Eu2SiSe4 (P21) (anion: Se) was studied in r2SCAN+rVV10, where its ΔE_hydrolysis (to H2Se) equals -0.98 eV per H₂O.